compound; space group; system; theory; result
VSnSe₄; P2/m; ultrathin sheet, 1 ML; r2SCAN; "D(E) averaged from about 0.2 eV below to about 0.2 eV above EF 0.363 states/eV per atom; near-EF spin polarization 62.40 %"
TaN (101̄0); P6₃/mmc; t_film = 10.2 Å; PBE; D(E) averaged from about 0.2 eV below to about 0.2 eV above EF 0.404 states/eV per atom
Ru2IrCo; I4/mmm; -; LDA; "D(E) averaged from about 0.2 eV below to about 0.2 eV above EF 1.253 states/eV per atom; ⟨vF⟩ 4.156 10⁵ m/s"
Nb₂W₂MoS₁₀; Cm; ultrathin sheet, 2-layer stack; r2SCAN+D3(BJ); D(E) averaged from about 0.2 eV below to about 0.2 eV above EF 0.329 states/eV per atom